## Zn3Fe3(AsO4)4 in P2_1/c, No. 14
r2SCAN+U results
G: 30.1 GPa
Young's modulus: 78.1 GPa
ν: 0.30
ρ: 4.68 g/cm3
modulus of hydrostatic compression: 60.6 GPa
universal anisotropy index A^U: 0.63

## Nb2V3Ge (niobium vanadium germanide) in R-3m, No. 166
DFT-r2SCAN results
absorptive part of the interband relative permittivity at 3 eV: 18
absorptive part of the interband relative permittivity at 5 eV: 13

## Au-Al-Sn compound Au7Al2Sn2 in P-1, No. 2, 119Sn Mössbauer spectrum
DFT-r2SCAN results
Sn isomer shift relative to CaSnO3 or SnO2: 2.53 mm/s
electric quadrupole splitting at the tin nucleus: -0.52 mm/s
principal component of the electric field gradient at the tin site: 5.60 ×10²¹ V/m²
η_Q(Sn): 0.87

## Ra2CoNbO6 (radium cobalt niobium oxide) in I4/mmm, No. 139
r2SCAN+U results
m_e* (∥ ab): 6.5 m_0
c-axis electron effective mass: 3.4 m_0